{"formula": "a-In–Ga–Zn–O with cation ratio In:Ga:Zn = 2:2:1", "case": "28 In atoms, quenched sample no. 8, free of defects", "xc": "r2SCAN meta-GGA", "remark": "not checked against measurements; a learned potential made the glass", "initial-state σ(ΔEB) of In 1s across atoms [eV]": 0.33, "most negative deviation of the initial-state indium 1s binding energy from its mean [eV]": -0.52, "maximum initial-state In 1s binding-energy shift relative to the mean over these atoms [eV]": 1.08}
{"formula": "a-In–Ga–Zn–O with cation ratio In:Ga:Zn = 4:2:3", "case": "32 In atoms, quenched sample no. 5, free of defects", "xc": "r2SCAN meta-GGA", "remark": "not checked against measurements; a learned potential made the glass", "initial-state σ(ΔEB) of In 1s across atoms [eV]": 0.26, "most negative deviation of the initial-state indium 1s binding energy from its mean [eV]": -0.65, "maximum initial-state In 1s binding-energy shift relative to the mean over these atoms [eV]": 0.56}
{"formula": "a-In–Ga–Zn–O with cation ratio In:Ga:Zn = 3:1:1", "case": "42 In atoms, quenched sample no. 3, free of defects", "xc": "r2SCAN meta-GGA", "remark": "not checked against measurements; a learned potential made the glass", "initial-state σ(ΔEB) of In 1s across atoms [eV]": 0.25, "most negative deviation of the initial-state indium 1s binding energy from its mean [eV]": -0.52, "maximum initial-state In 1s binding-energy shift relative to the mean over these atoms [eV]": 0.51}
{"formula": "amorphous In-Ga-Zn oxide (In:Ga:Zn = 10:1:1)", "case": "60 In atoms, defect-free, quenched sample 1", "xc": "r2SCAN meta-GGA", "remark": "not checked against measurements; a learned potential made the glass", "initial-state σ(ΔEB) of In 1s across atoms [eV]": 0.25, "most negative deviation of the initial-state indium 1s binding energy from its mean [eV]": -0.55, "maximum initial-state In 1s binding-energy shift relative to the mean over these atoms [eV]": 0.47}
{"formula": "amorphous In-Ga-Zn oxide (In:Ga:Zn = 1:3:2)", "case": "12 In atoms, defect-free, quenched sample 4", "xc": "r2SCAN meta-GGA", "remark": "not checked against measurements; a learned potential made the glass", "initial-state σ(ΔEB) of In 1s across atoms [eV]": 0.29, "most negative deviation of the initial-state indium 1s binding energy from its mean [eV]": -0.41, "maximum initial-state In 1s binding-energy shift relative to the mean over these atoms [eV]": 0.63}
{"formula": "amorphous InGaZnO4", "case": "24 In atoms, defect-free, quenched sample 1", "xc": "r2SCAN meta-GGA", "remark": "not checked against measurements; a learned potential made the glass", "initial-state σ(ΔEB) of In 1s across atoms [eV]": 0.32, "most negative deviation of the initial-state indium 1s binding energy from its mean [eV]": -0.58, "maximum initial-state In 1s binding-energy shift relative to the mean over these atoms [eV]": 0.72}
{"formula": "a-In-Ga-O (cation ratio In:Ga = 1:1)", "case": "36 In atoms, quenched sample no. 3, free of defects", "xc": "r2SCAN meta-GGA", "remark": "not checked against measurements; a learned potential made the glass", "initial-state σ(ΔEB) of In 1s across atoms [eV]": 0.26, "most negative deviation of the initial-state indium 1s binding energy from its mean [eV]": -0.35, "maximum initial-state In 1s binding-energy shift relative to the mean over these atoms [eV]": 0.90}
{"formula": "a-In–Ga–Zn–O with cation ratio In:Ga:Zn = 3:1:2", "case": "36 In atoms, quenched sample no. 5, free of defects", "xc": "r2SCAN meta-GGA", "remark": "not checked against measurements; a learned potential made the glass", "initial-state σ(ΔEB) of In 1s across atoms [eV]": 0.24, "most negative deviation of the initial-state indium 1s binding energy from its mean [eV]": -0.66, "maximum initial-state In 1s binding-energy shift relative to the mean over these atoms [eV]": 0.41}